Computed values

Calculations on Sn5Ru3La2 (space group Ibam) with DFT (r2SCAN) yield an average atomic basin volume of lanthanum from Bader analysis of 22.5 Å³, an average atomic basin volume of ruthenium from Bader analysis of 22.0 Å³ and an average atomic basin volume of tin from Bader analysis of 22.8 Å³.

With DFT (r2SCAN), we obtain for Ir2SrGeSi (space group P4/nmm) an average atomic basin volume of strontium from Bader analysis of 16.3 Å³, an average atomic basin volume of iridium from Bader analysis of 23.5 Å³, an average atomic basin volume of germanium from Bader analysis of 15.1 Å³ and an average atomic basin volume of silicon from Bader analysis of 12.0 Å³.